Simulation summary

PBE run on La3YAl4O12 (space group Im-3m) (remark: doubtful: the cell and its end members may not have kept one structure) finished: ΔE_mix vs. Pm-3m LaAlO3 and Pm-3m YAlO3 = 3.245 meV atom⁻¹
LDA run on tetragonal LaYAl2O6 (space group P4/mmm) (remark: doubtful: it includes the strain energy of another functional's geometry) finished: ΔE_mix vs. Pm-3m LaAlO3 and Pm-3m YAlO3 = 6.314 meV atom⁻¹
PBEsol run on cubic LaY3Al4O12 (space group Im-3m) (remark: doubtful: it includes the strain energy of another functional's geometry) finished: ΔE_mix vs. Pm-3m LaAlO3 and Pm-3m YAlO3 = 2.984 meV atom⁻¹
PBE run on trigonal LaY2Al3O9 (space group P-3m1) (remark: doubtful: the cell and its end members may not have kept one structure) finished: ΔE_mix vs. Pm-3m LaAlO3 and Pm-3m YAlO3 = 3.127 meV atom⁻¹